First-principles data

ordered SnSe0.5Te1.5 (P3m1, no. 156), fixed Mo2SeTe3 cell by LDA => density of states within about 0.2 eV of the Fermi level 0.620 states/eV per atom
Zr5C2N3 (R-3m, no. 166), ε_biax = +2.4% in the (0001) plane by SevenNet-l3i5 (machine-learned potential) => energy relative to the unstrained cell 18.55 meV/atom, mean in-plane stress, positive in tension 9.505 GPa
wurtzite BN, ε_biax = +1.2% in the (0001) plane by PBE => strain normal to the (0001) plane -0.138 %
Ba2AsSbS6 (Fm-3m, no. 225) by PBEsol (remark: doubtful: it includes the strain energy of another functional's geometry) => formation energy -0.88 eV per atom